First-principles data

Crystal, Space group, Case, Method, RMS displacement of In along one axis at 298 K (r2SCAN) [Å]
Sc2InH2, I4/mmm, element: In, "r2SCAN, harmonic", 0.094